First-principles data

PET-OMAD-S (machine-learned potential) gives rhombohedral Ni3Se2 (remark: without LO-TO splitting) a highest-frequency Γ mode without LO–TO splitting of 280 cm⁻¹.